TiWSi (P4/nmm) was studied in HISS, where its calculated energy gap equals 0.00 eV.

Within r2SCAN-L, MgCdZnO3 (P-3m1) (-2% uniaxial strain along [0001]) is found to have a calculated energy gap of 1.39 eV.

Li3Tl (Fm-3m) (-0.5% biaxial strain in the (111) plane) was studied in HISS, where its calculated energy gap equals 0.00 eV.

Ba3PtO4 (I4/mmm, #139) was studied in DD-r2SCANH, where its calculated energy gap equals 3.62 eV.